Computed values

Crystal & Symmetry & Case & Theory & Calculated E$_{gap}$ [eV] \\
\hline
IrAlS & Pmn21 & on the lattice of IrGaS & rVV10 & 0.64 \\
ordered BaMg$_{0.5}$Zn$_{0.5}$Ge & P$\bar{4}$m2 & - & r2SCAN+SOC & 0.00 \\